formula; space group; case; theory; remark; enthalpy of formation [eV per atom]; expt.
Nb2CSe2; P-3m1, No. 164; -; HSE06+D3(BJ); doubtful: it includes the strain energy of another functional's geometry; -0.92; -
NaLi2AcP2; P-3m1, No. 164; -; PBEsol+SOC; doubtful: it includes the strain energy of another functional's geometry; -0.89; -
LuCuO3; R-3c, No. 167; -; DFT (PBEsol); -; -2.01; -
MgTi4N5; Immm, No. 71; -; PET-MAD-S 1.6 (machine-learned potential); -; -1.85; -
Ca2WO5; C2, No. 5; -; DFT (PBEsol); -; -2.79; -
ordered Hg2NI0.75Cl0.25; P-3m1, No. 164; -; HSE06 hybrid DFT; -; 0.19; -
Ir2Co8NiPt; C2, No. 5; -; DFT (PBEsol); -; 0.03; -
PdNb2S4Se2; C2/m; sheet, 1 layer; DFT-LDA; doubtful: it includes the strain energy of another functional's geometry; -0.90; -
Ta3W2Mo; P3m1; -; r2SCAN+SOC; doubtful: it includes the strain energy of another functional's geometry; -0.07; -
ordered In0.625Ga0.375Se0.75S0.25; P3m1, No. 156; -; HSE06+D3(BJ); -; -0.63; -
rhombohedral WS2; -; -; r2SCAN+rVV10; doubtful: it includes the strain energy of another functional's geometry; -0.97; WS2 (hexagonal, P63/mmc): formation enthalpy = -259.4 kJ/mol (298 K)
BaPt2Al2; I4/mmm; -; r2SCAN-L; doubtful: it includes the strain energy of another functional's geometry; -0.97; -
Ni2AuZn; Pmmn; -; DFT (PBEsol); -; -0.11; -
MgFe4Rh5; P4/mmm, No. 123; -; HSE06 hybrid DFT; doubtful: it includes the strain energy of another functional's geometry; -0.60; -
C40 CrSi2; P6222; -; SevenNet-l3i5 (machine-learned potential); -; -0.39; formation enthalpy = -100.4 kJ/mol (C40, 298 K)
Ta2Nb2Mn; I4/mmm; -; r2SCAN+rVV10; -; -0.02; -